Computed values

At the r²SCAN with a full core hole level, an O atom (neighbours Ga at 1.82 Å (which has 4 O), Ga at 1.89 Å (3 O), In at 2.06 Å (5 O); 3.01 Å from the defect) at an O vacancy (charge 0; the missing O was bonded to 2 In, 1 Ga and 1 Zn; nearest metals Ga at 1.4 Å, Zn at 1.6 Å, In at 2.5 Å, In at 2.9 Å and Ga at 3.1 Å) in amorphous InGaZnO4 of low density (5.53 g/cm³) (1 eV broadening, energy scale calibrated to ZnO's measured peak) (remark: not checked against measurements; a learned potential made the glass) shows an O K-edge absorption intensity at the top of peak 1 of 2 (as a cross section) of 1.02 Mb and a X-ray absorption cross-section σ at the 2nd of 2 O K-edge peaks of 0.40 Mb.